Simulation summary

| crystal | space group | functional | average volume per atom [Å³ per atom] |
|---|---|---|---|
| CuInSb | P4/nmm | AM05 | 21.7 |